{"compound": "BiAgSF₂", "space_group": "Cmcm, orthorhombic", "method": "r²SCAN", "wavenumber ν̃ of the most intense IR line [cm^-1]": 103, "absolute infrared intensity of the most intense band [km/mol]": 605, "sum of infrared (IR) band intensities [km/mol]": 1739, "max. polar LO freq. [cm^-1]": 393}